Calculated properties

## Co3Ni2Ir2 in C2/m, monoclinic
r2SCAN results
Ni magnetic moment: 0.83 μB
Ir magnetic moment: 0.87 μB

## V6CrMn in Amm2, orthorhombic
r2SCAN results
Cr magnetic moment: -1.42 μB
Mn magnetic moment: -1.95 μB

## CeFe2Ge2 in I4/mmm, tetragonal
r2SCAN results
Ce magnetic moment: 0.77 μB
Fe magnetic moment: 2.83 μB
Ge magnetic moment: -0.05 μB

## Fe2Ni21B6 in Fm-3m, cubic
r2SCAN results
Fe magnetic moment: 3.39 μB

## AgNi6S8 in R-3
r2SCAN results
Ni magnetic moment: 0.32 μB

## Eu2O2Te in I4/mmm, tetragonal
r2SCAN results
Eu magnetic moment: 6.12 μB
O magnetic moment: -0.11 μB
Te magnetic moment: -0.26 μB

## Zr3Fe3N in Fd-3m, cubic
r2SCAN results
Zr magnetic moment: -0.23 μB

## Mn2Pt5Zn in Pbam, orthorhombic
r2SCAN results
Mn magnetic moment: 4.05 μB
Zn magnetic moment: -0.04 μB

## LaCeAl2O6 in R32
r2SCAN+U results
Ce magnetic moment: 0.95 μB

## Co2AlGe in P4/mmm
r2SCAN results
Co magnetic moment: 0.81 μB
Al magnetic moment: -0.03 μB

## Ag2AlSnS4 in I-4, tetragonal
r2SCAN results
Sn magnetic moment: 0.14 μB
S magnetic moment: 0.12 μB

## CrMnCo2 in P4/mmm, tetragonal
r2SCAN results
Cr magnetic moment: -3.02 μB
Mn magnetic moment: 3.16 μB
Co magnetic moment: 1.56 μB

## RbHgNpTe3 in Cmcm, orthorhombic
r2SCAN+rVV10 results
Np magnetic moment: 3.86 μB

## Cs2CoPu3O12 in R-3m, rhombohedral
r2SCAN results
Co magnetic moment: 2.40 μB
Pu magnetic moment: 1.50 μB

## Co2AuAl3 in P4/mmm, tetragonal
r2SCAN results
Co magnetic moment: 0.93 μB

## C8H14CuO12 in P21
r2SCAN+rVV10 results
Cu magnetic moment: 0.72 μB

## Ba3YFe2O8 in P-3m1
r2SCAN+U results
Y magnetic moment: 0.03 μB
Fe magnetic moment: 3.47 μB

## Mo5CoRh6 in Immm, orthorhombic
r2SCAN results
Co magnetic moment: 1.89 μB

## Rh2PdSn in Fm-3m, cubic
r2SCAN results
Rh magnetic moment: 0.31 μB
Pd magnetic moment: 0.15 μB

## RbAgPuTeSe2 in P2_1/m, monoclinic
r2SCAN+rVV10 results
Te magnetic moment: -0.08 μB

## VCr2Mn in F-43m
r2SCAN results
V magnetic moment: -1.87 μB
Mn magnetic moment: 2.81 μB

## AgRhF6 in P2_1/c, monoclinic
r2SCAN results
Ag magnetic moment: 0.46 μB
Rh magnetic moment: 0.70 μB

## Fe14IrGe in Cmmm, orthorhombic
r2SCAN results
Ir magnetic moment: 0.80 μB
Ge magnetic moment: -0.09 μB

## BaSrPdAl in R3m, rhombohedral
r2SCAN+rVV10 results
Ba magnetic moment: 0.06 μB
Pd magnetic moment: 0.06 μB
Al magnetic moment: 0.04 μB

## Ag6CuF12 in R-3, rhombohedral
r2SCAN results
Ag magnetic moment: 0.28 μB
Cu magnetic moment: -1.07 μB

## K3Bi2PuSe6 in C2/m, monoclinic
r2SCAN+rVV10 results
Pu magnetic moment: 4.84 μB

## La2Rh3PdP4 in P-4m2
r2SCAN results
Pd magnetic moment: 0.04 μB

## FePd6Au in P4/mmm, tetragonal
r2SCAN results
Fe magnetic moment: 3.56 μB

## VNi2Pt2 in C2/m, monoclinic
r2SCAN results
V magnetic moment: -0.30 μB
Ni magnetic moment: 0.51 μB
Pt magnetic moment: 0.09 μB

## LaEuTe4 in P4mm, tetragonal
r2SCAN+rVV10 results
Eu magnetic moment: 6.72 μB

## Ni3Ir in R-3m, rhombohedral
r2SCAN results
Ir magnetic moment: 0.44 μB

## Rb2Pt3NpO12 in R-3m, rhombohedral
r2SCAN results
Pt magnetic moment: 0.28 μB